DFT results

According to DFT (PBEsol), perovskite-phase BaZrO3 with 2 indium substituted for zirconium and 1 oxygen vacancy for every 8 formula units (lowest-energy arrangement found, fully relaxed cell, space group Pmm2, pseudocubic a ≤ b ≤ c) (remark: not checked against measurements; includes local shifts around the defects) has a mean polar displacement Δ_Zr along a of 0.022 Å, an average polar shift of Zr in the b direction of 0.000 Å and a c component of the average Zr polar displacement of 0.000 Å.